PdTaF6, O substituting for F (site 1 of 2) in a sheet, 1 in 24
functional: r²SCAN
a: 5.199 Å
b lattice parameter: 5.632 Å
out-of-plane distance between the outermost atoms: 3.629 Å
average nearest-neighbor distance at the doped site: 1.813 Å
per-atom area change ΔA/A$_{0}$: 0.056 %

MgRh4Se8 in F-43m
functional: r²SCAN
a: 10.49 Å
density: 6.143 g cm⁻³
average nearest-neighbor distance: 2.491 Å
minimum atomic pair distance r$_{min}$: 2.472 Å

VCrPd$_{14}$ intermetallic in P4/mmm
functional: GGA-PBEsol
remark: doubtful
a: 5.446 Å
c-axis lattice parameter: 7.714 Å

Ga2 S2 Te1 in I4$_{1}$md, point defect P$_{\mathrm{Ga}}$, 1-in-12 replacement
functional: HSE
a: 7.204 Å
c-axis lattice parameter: 10.35 Å
doped-site bond distance d$_{avg}$, averaged over the 4 nearest neighbours: 2.517 Å
lattice volume change on a per-atom basis: 1.684 %

sodium bismuth niobium oxide NaBi$_{2}$NbO$_{6}$ in P2$_{1}$/c
functional: HSE
a: 5.594 Å
b lattice parameter: 6.095 Å
c-axis lattice parameter: 9.696 Å
density: 7.556 g cm⁻³
average nearest-neighbor distance: 2.066 Å
β (conventional cell): 123.1 degrees

KSr2Nb3O9 in P-3m1
functional: r²SCAN
a: 5.692 Å
c-axis lattice parameter: 6.964 Å

LiCeCu2P2 in P-3m1
functional: GGA-PBEsol
a: 3.953 Å
c-axis lattice parameter: 6.637 Å
density: 6.214 g cm⁻³
average nearest-neighbor distance: 2.455 Å
minimum atomic pair distance r$_{min}$: 2.325 Å

Sr$_{2}$Pt$_{3}$Sn intermetallic in R-3m, point defect Na$_{\mathrm{Sr}}$, 1-in-8 replacement
functional: r²SCAN
a: 5.783 Å
c-axis lattice parameter: 13.14 Å
doped-site bond distance d$_{avg}$, averaged over the 16 nearest neighbours: 3.325 Å
lattice volume change on a per-atom basis: -1.264 %

MnSnSe4 in C2/m
functional: r²SCAN+rVV10
a: 13.34 Å
b lattice parameter: 3.723 Å
c-axis lattice parameter: 6.446 Å

Pd$_{2}$Si (palladium silicide) in Fm-3m
functional: r²SCAN
a: 5.691 Å

palladium bismuth telluride Pd$_{2}$BiTe$_{3}$ in P-3m1, point defect Se$_{\mathrm{Te}}$, 1-in-18 replacement
functional: r²SCAN
a: 8.148 Å
c-axis lattice parameter: 5.316 Å
doped-site bond distance d$_{avg}$, averaged over the 3 nearest neighbours: 2.629 Å
lattice volume change on a per-atom basis: -0.708 %

strontium scandium tantalum oxide Sr$_{3}$ScTa$_{2}$O$_{9}$ in P-3m1
functional: r²SCAN
a: 5.718 Å
c-axis lattice parameter: 7.001 Å